Compound; Space group; Theory; Magnetic moment [Bohr magnetons per atom]
LiRaBr3; Pm-3m; r²SCAN+rVV10; 0.00
SbAsI3Br3; No. 146; r²SCAN+rVV10; 0.00
rhombohedral SbI3; R-3; r²SCAN+D3; 0.00
AlZn2Ni2; No. 139; r²SCAN; 0.00
AuCsF3; No. 139; r²SCAN+rVV10; 0.00
IrRhS3; No. 13; r²SCAN; 0.00
Al3Mo2B10; No. 191; GGA-PBEsol; 0.00
In3CdAu3La; No. 25; r²SCAN; 0.00